compound & space group & theory & calculated band gap Eg [eV] \\
\hline
bismuth chloride (BiCl₃) & R3̄ & HSE06 & 4.07 \\